DFT results

| compound | case | method | aluminum-27 nuclear quadrupole coupling eQV_zz/h [MHz] | electric field gradient asymmetry parameter | net spin within the atom's Voronoi cell [electrons] | atomic s spin population ρ_s (PAW sphere) [electrons] | l = 1 component of the spin population in the atom's PAW sphere [electrons] | integrated d spin density inside the atomic PAW sphere [electrons] |
|---|---|---|---|---|---|---|---|---|
| 2H-aluminium nitride | boron incorporated on the aluminum sublattice complexed with lithium incorporated on the aluminum sublattice, charge -1, spin 1/2, about C1 symmetry, nucleus: Al with 4 N at 1.86 to 1.96 Å, 1.96 Å from the atom with the most spin | HSE06 | 6.95 | 0.61 | 0.001 | -0.003 | -0.005 | 0.003 |